Formula  Space group  Case  Method  Remark  Result
the product complex of the gas-phase abstraction Cu(dmap)2 + OH → Cu(CH3N(CH3)CH2C(CH3)O)(dmap) + H2O  -  singlet; dmap: 1-dimethylamino-2-propoxide  PBE0-D3(BJ)//ωB97X-D3(BJ)  not checked against measurements  enthalpy relative to the separated reactants at 298 K -257.8 kJ mol⁻¹
HfO$_{2}$/SiO$_{2}$ on (001) Si$_{0.75}$Ge$_{0.25}$ coherently strained to silicon  -  Si dangling bond (backed by one Ge, one O and one Si) with added O (charge +1; 0.2 Å into the Si0.75Ge0.25 from the Si0.75Ge0.25/SiO2 interface at the channel's upper face; nearest its centre are O at 0.8 Å, Si at 0.8 Å and O at 2.0 Å) in a stack  PBEsol on HSE06 geometries  atoms' shifts narrowly missed their lab check; one small model of the interface; the alloy is an ordered stand-in; the defect has rebonded away from its first site  defect-induced initial-state ΔE$_{B}$(Si 2p) for one atom at a distance of 0.8 Å from the defect center 1.59 eV; defect-induced initial-state ΔE$_{B}$(O 1s) for one atom at a distance of 2.0 Å from the defect center 0.46 eV; defect-induced initial-state ΔE$_{B}$(O 1s) for one atom at a distance of 2.3 Å from the defect center 2.36 eV; defect-induced initial-state ΔE$_{B}$(Ge 2p) for one atom at a distance of 2.4 Å from the defect center 0.74 eV; defect-induced initial-state ΔE$_{B}$(Si 2p) for one atom at a distance of 2.7 Å from the defect center 0.44 eV; defect-induced initial-state ΔE$_{B}$(O 1s) for one atom at a distance of 3.0 Å from the defect center 0.51 eV
a shorted capacitor of polar (Pca21) Hf0.5Zr0.5O2 (111) between Ru(0001) electrodes  -  6 cation planes thick, ordered alloy, hcp Ru strained to fit the film, abrupt single-domain model, polarization counted from cubic fluorite, with V in place of all the outermost cations and 1/2 O added for each outermost cation at its top interface, at the top electrode  PBEsol with a finer k-mesh on r2SCAN+rVV10 geometries  the same calculation in r2SCAN+rVV10 missed its lab check; sensitive to spin; includes any change in the interface's bonding  electron barrier with polarization pointing away from the electrode minus that with it pointing toward the electrode -0.55 eV
HfO$_{2}$($\bar{1}$11) (monoclinic, hydroxylated, 2.3 terminal OH + 2.3 bridging OH + 2.3 H$_{2}$O per nm²)  -  Sn atom (in C6H18N3Sn; bonded to 3 N, and to 3 O of the surface) of the adsorbed product of the step O-H* + Sn(NMe2)4 → O-Sn(NMe2)3* + HNMe2, θ = 0.76 nm⁻²  r2SCAN ΔSCF on r2SCAN+rVV10 geometries  its lab check passed, but had no case like this; its calibration, in a metal, may not carry over; the product may have lower forms  Sn 3d5/2 binding energy (referenced to the vacuum level of the adsorbate-free surface, calibrated to one measured line) 491.08 eV
the transition state of the gas-phase silylation Sn(N(CH3)2)4 + SiH4 → Sn(N(CH3)2)3(SiH3) + HN(CH3)2  -  singlet path  ωB97X-D3(BJ)  -  breaking Sn–N bond length 2.13 Å; Mayer bond order (MBO) of the Sn–N bond being broken 0.61; breaking H–Si bond length 2.03 Å; Mayer bond order (MBO) of the H–Si bond being broken 0.61; bond-forming Sn···Si distance 3.79 Å; Sn–Si Mayer bond order (forming bond) 0.15
one adsorbed Cr atom on the bare (110) surface of InP  -  -  rev-vdW-DF2  the same calculation in r2SCAN+rVV10 missed its lab check on metal adatoms; the adatom is metastable, as it's lower once it enters or rearranges the surface; it lies within the top layers, so is no ordinary adatom  energy of adsorption from the free atom (negative for stable adsorption) -2.405 eV
SnO$_{2}$ in non-crystalline form  -  one He atom, at one cell's bottleneck, in a ring of 4 Sn and 4 O atoms, centred 1.54 Å from the nearest atom of the undisturbed glass, closest contact He to O 1.95 Å  rev-vdW-DF2 on r2SCAN+rVV10 geometries  not checked against measurements; a learned potential made the glass; bonds of the glass change  percolation barrier for permeation through the glass, measured from the free gas 1.66 eV; energy barrier for diffusion along the easiest path through the glass (highest point minus lowest-energy site) 1.08 eV
amorphous 4:1:1 indium-gallium-zinc oxide  -  In atom (bonded to 4 O; to 5 O without the defect; 2.02 Å from the defect) at an O vacancy (charge 0; the missing O was bonded to 4 In; nearest metals In at 1.6 Å, In at 1.9 Å, In at 2.0 Å, In at 2.7 Å and In at 3.6 Å)  LAK on r2SCAN geometries  such values missed their lab check, which had only other elements; a learned potential made the glass  indium-115 quadrupolar coupling C_Q 155 MHz
β-Ga$_{2}$O$_{3}$  No. 12  gallium-site niobium (Nb$_{\mathrm{Ga}}$), octahedral Ga site, charge state +1, 1 unpaired electron  HSE  -  smallest eigenvalue of the on-site force-constant matrix of Nb 21.8 eV/Å²; intermediate principal value of the onsite force-constant tensor Φ$_{ii}$ of the niobium atom 26.3 eV/Å²; on-site force constant of Nb along the stiffest direction 33.6 eV/Å²
the reactant complex of the gas-phase addition RuOF4 + N2H4 → Ru(NH2NH)(OH)F4  -  singlet  ωB97X-D3(BJ)  -  S$_{rel}$ (298 K, 1 bar, separated reactants as zero) -158.8 J/(mol K); Hirshfeld fragment charge (first reactant) -0.34 e
amorphous 1:3:2 indium-gallium-zinc oxide  -  Ga atom (bonded to 4 O; 3.42 Å from the defect) at interstitial H (charge -1; as H on metal; nearest metals In at 1.9 Å, Ga at 1.9 Å, Zn at 2.0 Å, Ga at 3.1 Å and Ga at 3.3 Å)  LAK on r2SCAN geometries  such values missed their lab check; a learned potential made the glass; usually not the lowest form at this charge  C_Q (e²qQ/h) of ⁷¹Ga -17.1 MHz
interstitial K near the interface of HfO2/SiO2 on Si(001) (model 2)  -  3.2 Å into the amorphous SiO2 from interface 4, the lower (001) face of Si against SiO2, bonded to 5 O at charge +1, Fermi level at the VBM of Si, against bcc K  HSE  one site in one model; a hybrid's energy for a metal is a doubtful reference; not checked against measurements  formation energy of the +1 charge state -2.82 eV
MeOH adsorbed on fluorinated anatase TiO2(001), with 4.7 terminal F per nm²  -  intact molecule, surface coverage 0.78 nm^-2  r2SCAN+rVV10  the real surface's reconstruction is left out  surface deformation energy 0.75 eV; deformation energy of the adsorbate 0.05 eV; adsorbate-surface interaction energy relative to the deformed fragments -2.07 eV; ΔE$_{c}$,nl on adsorption (nonlocal dispersion term) -0.24 eV; zero-point vibrational energy difference upon adsorption 0.08 eV; highest normal-mode wavenumber of the adsorbate in the harmonic approximation 3505 cm⁻¹
zinc-blende SiGe  -  silicon-site copper (Cu$_{\mathrm{Si}}$), ordered-alloy cell, N↑ − N↓ equivalent to 1 μB with defect charge -2 and 0 μB with defect charge -3  DD-r2SCAN  such values missed their lab check  relaxation energy in charge state -2, from the equilibrium geometry of charge state -3 0.10 eV; S$_{HR}$ in charge state -2, from the geometry of charge state -3 6.9; effective vibrational energy ħΩ of the charge -2 state along the -2/-3 configuration coordinate 15 meV; relaxation energy in charge state -3, from the equilibrium geometry of charge state -2 0.10 eV; S$_{HR}$ in charge state -3, from the geometry of charge state -2 7.0; effective vibrational energy ħΩ of the charge -3 state along the -2/-3 configuration coordinate 15 meV
WSi$_{2}$  No. 139  silicon-on-tungsten antisite defect (Si$_{\mathrm{W}}$)  r2SCAN + dilute-defect thermodynamics with r2SCAN vibrations  not checked against measurements; may not be converged with the cell's size  log10 c$_{eq}$ (per lattice site) at 400 °C, stoichiometric composition -28.0; log10 of the equilibrium defect concentration per lattice site at 400 °C with 0.2 at.% excess Si -9.6; log10 of the equilibrium defect concentration per lattice site at 400 °C with 0.2 at.% excess W -60.0
AlH(CH$_{3}$)(ads) on (Al,Sc)-terminated Al$_{3}$Sc(111) with I preadsorbed at 5.2 nm⁻²  -  slab cell with a surface area of 1.16 nm²  rev-vdW-DF2  -  net QTAIM charge on the adsorbate 0.11 e; ΔWF on adsorption 0.00 eV; upper end of the adsorbate's harmonic vibrational spectrum 3019 cm⁻¹